Simulation summary

Task: estimate the DFT (r2SCAN) result for Y3CuAu2 (space group P-3m1).
Answer: DOS(E_F) 0.50 per eV per atom